DFT (PBEsol) predicts that Ti_3 on TiN(111) with the next N plane completely substituted by O (lowest form found, unreacted with the surface) (remark: the same calculation in r2SCAN+rVV10 missed its lab check; its magnetic state differs between methods; an idealized termination) has a binding energy per atom relative to isolated adatoms (positive = bound) of -0.65 eV, an E_detach (one atom to an isolated adatom) of -0.90 eV, an energy per atom relative to the bulk metal of 0.14 eV and an E_bind per atom, free-atom reference (positive = stable) of 5.68 eV.
DFT (PBEsol) gives a 3-atom Rh cluster on Si(110), with one H on each top Si atom (lowest form found, including any reaction with the surface) (remark: the same calculation in r2SCAN+rVV10 missed its lab check; it reacts with the surface, and a lower structure may well be missing) a binding energy per atom relative to isolated adatoms (positive = bound) of 0.65 eV, an energy per atom relative to the bulk metal of 0.64 eV and an E_bind per atom, free-atom reference (positive = stable) of 6.03 eV.